Computed values

HSE06 run on α-quartz silica (P3221, #154), complex formed by a substitutional aluminum impurity at the silicon site and a substitutional sulfur impurity at the oxygen site, charge 0, spin 1/2, about C1 symmetry, nucleus: S with 1 Si at 2.12 Å and 1 Al at 2.33 Å, part of the defect and with the most spin finished: quadrupole coupling constant (QCC) eQV_zz/h for sulfur-33 = -38.7 MHz, asymmetry parameter of the electric-field-gradient (EFG) tensor = 0.66, Voronoi atomic spin population ρ = 0.841 electrons, s-projected spin magnetization within the atom's PAW sphere = 0.017 electrons, p-projected spin magnetization within the atom's PAW sphere = 0.511 electrons, N_d↑ − N_d↓ in the atom's PAW sphere = 0.001 electrons
DD-PBE0 on HSE06 geometries run on monoclinic hafnium oxide, complex formed by a substitutional barium impurity at the hafnium site and a substitutional sulfur impurity at the oxygen site, charge -1, spin 1/2, on the O site with 3 Hf at a mean 2.08 Å, about C1 symmetry, nucleus: S with 2 O at 2.31 to 2.54 Å, 3 Hf at 2.45 to 2.71 Å and 1 Ba at 2.97 Å, part of the defect and with the most spin (remark: this charge is never the stable one) finished: quadrupole coupling constant (QCC) eQV_zz/h for sulfur-33 = -29.9 MHz, Voronoi atomic spin population ρ = 0.563 electrons